r2SCAN gives orthorhombic AgBiCl2S (Cmcm, no. 63) an energy separation between the highest and second-highest valence bands at the VBM k-point of 0.50 eV.
a calculation of effective masses (r2SCAN on HSE06+D3's structure, without spin-orbit coupling) gives Bi2In4Se9 (P21/m) an energy separation between the highest and second-highest valence bands at the VBM k-point of 0.10 eV.
r2SCAN gives LiTl3O2 (C2/m) an energy separation between the highest and second-highest valence bands at the VBM k-point of 0.71 eV.
a calculation of effective masses (r2SCAN on HSE06's structure, without spin-orbit coupling) predicts that orthorhombic Ca2HfO4 (Pbam, no. 55) has an energy separation between the highest and second-highest valence bands at the VBM k-point of 0.22 eV.
a calculation of effective masses (r2SCAN on HSE06+D3's structure, without spin-orbit coupling) gives monoclinic Bi2Ga4S9 (P21/m, no. 11) an energy separation between the highest and second-highest valence bands at the VBM k-point of 0.08 eV.
r2SCAN predicts that trigonal Bi4GeS7 (P-3m1, no. 164) has an energy separation between the highest and second-highest valence bands at the VBM k-point of 0.24 eV.
a calculation of effective masses (r2SCAN on HSE06's structure, without spin-orbit coupling) predicts that orthorhombic InMg2N4P (Pmn21, no. 31) has an energy separation between the highest and second-highest valence bands at the VBM k-point of 0.61 eV.
a calculation of effective masses (r2SCAN on HSE06+D3's structure, without spin-orbit coupling) gives Cd4SeS3 (Pmn21) an energy separation between the highest and second-highest valence bands at the VBM k-point of 0.01 eV.
r2SCAN predicts that HfGeTe4 (Cmc21) has an energy separation between the highest and second-highest valence bands at the VBM k-point of 0.26 eV.
a calculation of effective masses (r2SCAN on HSE06's structure, without spin-orbit coupling) gives tetragonal CuGaMg2S4 (I-42m, no. 121) an energy separation between the highest and second-highest valence bands at the VBM k-point of 0.09 eV.
r2SCAN+U+rVV10 predicts that triclinic Ba16HgI48Mn7 (P-1, no. 2) has an energy separation between the highest and second-highest valence bands at the VBM k-point of 0.09 eV, a minimum VB1–VB2 splitting over states near the VBM of 0.00 eV and an abs(Ev↑ − Ev↓) of 0.01 eV.
a calculation of effective masses (r2SCAN on HSE06's structure, without spin-orbit coupling) predicts that orthorhombic Ca2InN4P (Pmn21, no. 31) has an energy separation between the highest and second-highest valence bands at the VBM k-point of 0.45 eV.
a calculation of effective masses (r2SCAN on HSE06's structure, without spin-orbit coupling) predicts that Cd3TeS2 (Fdd2) has an energy separation between the highest and second-highest valence bands at the VBM k-point of 0.08 eV.
a calculation of effective masses (r2SCAN on HSE06's structure, without spin-orbit coupling) gives beta-K2SO4-type Ba2O4Si an energy separation between the highest and second-highest valence bands at the VBM k-point of 0.12 eV.
a calculation of effective masses (r2SCAN on HSE06+D3's structure, without spin-orbit coupling) gives monoclinic In4Sb2Se9 (P21/m, no. 11) an energy separation between the highest and second-highest valence bands at the VBM k-point of 0.15 eV.
a calculation of effective masses (r2SCAN on HSE06's structure, without spin-orbit coupling) predicts that wurtzite-derived Mg2N3P has an energy separation between the highest and second-highest valence bands at the VBM k-point of 0.01 eV.
a calculation of effective masses (r2SCAN on HSE06's structure, without spin-orbit coupling) predicts that CsInP2S7 (C2) has an energy separation between the highest and second-highest valence bands at the VBM k-point of 0.23 eV.
a calculation of effective masses (r2SCAN on HSE06's structure, without spin-orbit coupling) gives triclinic Al3Ba3N5 (P-1, no. 2) an energy separation between the highest and second-highest valence bands at the VBM k-point of 0.20 eV.
r2SCAN predicts that SnIrSe (P21/c) has an energy separation between the highest and second-highest valence bands at the VBM k-point of 0.64 eV.
r2SCAN predicts that tetragonal Ba3F2In2O5 (I4/mmm, no. 139) has an energy separation between the highest and second-highest valence bands at the VBM k-point of 0.00 eV, a minimum VB1–VB2 splitting over states near the VBM of 0.00 eV and an abs(Ev↑ − Ev↓) of 0.00 eV.
a calculation of effective masses (r2SCAN on HSE06's structure, without spin-orbit coupling) gives tetragonal Al2MgN4Si (I-42m, no. 121) an energy separation between the highest and second-highest valence bands at the VBM k-point of 0.35 eV.
r2SCAN gives beta-OPb an energy separation between the highest and second-highest valence bands at the VBM k-point of 0.37 eV.